* gaseous CpH, 10 Pa in 100 Pa of N2: unimolecular rate theory on ωB97M(2)//PBE0-D3(BJ) (remark: the same calculation in ωB97M-V missed its lab check on main-group rates; faster routes may be missing) common logarithm of the upper bound to the total one-step unimolecular thermal decomposition rate in s⁻¹ at 100 °C -31.2, common logarithm of the upper bound to the total one-step unimolecular thermal decomposition rate in s⁻¹ at 200 °C -21.0, common logarithm of the upper bound to the total one-step unimolecular thermal decomposition rate in s⁻¹ at 300 °C -14.3, common logarithm of the upper bound to the total one-step unimolecular thermal decomposition rate in s⁻¹ at 400 °C -9.6, temperature at which the upper bound on the total single-step unimolecular decomposition rate constant reaches 0.01 s⁻¹ 665 °C
* gaseous RuO3, 10 Pa in 100 Pa of N2: unimolecular rate theory on ωB97M-V//PBE0-D3(BJ) (remark: this method missed its lab check on main-group rates; the fastest channel needs a change of spin, so may be far slower; unsure, as CCSD(T) disagrees) common logarithm of the upper bound to the total one-step unimolecular thermal decomposition rate in s⁻¹ at 100 °C -39.1, common logarithm of the upper bound to the total one-step unimolecular thermal decomposition rate in s⁻¹ at 200 °C -28.2, common logarithm of the upper bound to the total one-step unimolecular thermal decomposition rate in s⁻¹ at 300 °C -21.2, common logarithm of the upper bound to the total one-step unimolecular thermal decomposition rate in s⁻¹ at 400 °C -16.3
* gaseous CH3NHCH2CH2N(CH3)CH3, 10 Pa in 100 Pa of N2: unimolecular rate theory on CCSD(T)//PBE0-D3(BJ) (remark: the same calculation in ωB97M-V missed its lab check on main-group rates) common logarithm of the upper bound to the total one-step unimolecular thermal decomposition rate in s⁻¹ at 100 °C -22.1, common logarithm of the upper bound to the total one-step unimolecular thermal decomposition rate in s⁻¹ at 200 °C -13.0, common logarithm of the upper bound to the total one-step unimolecular thermal decomposition rate in s⁻¹ at 300 °C -7.1, common logarithm of the upper bound to the total one-step unimolecular thermal decomposition rate in s⁻¹ at 400 °C -2.9, temperature at which the upper bound on the total single-step unimolecular decomposition rate constant reaches 0.01 s⁻¹ 425 °C
* gaseous NbCl5, 10 Pa in 100 Pa of N2: unimolecular rate theory on PBE0-D3(BJ) (remark: the same calculation in ωB97M-V missed its lab check on main-group rates) common logarithm of the upper bound to the total one-step unimolecular thermal decomposition rate in s⁻¹ at 100 °C -21.8, common logarithm of the upper bound to the total one-step unimolecular thermal decomposition rate in s⁻¹ at 200 °C -13.6, common logarithm of the upper bound to the total one-step unimolecular thermal decomposition rate in s⁻¹ at 300 °C -8.3, common logarithm of the upper bound to the total one-step unimolecular thermal decomposition rate in s⁻¹ at 400 °C -4.9, temperature at which the upper bound on the total single-step unimolecular decomposition rate constant reaches 0.01 s⁻¹ 525 °C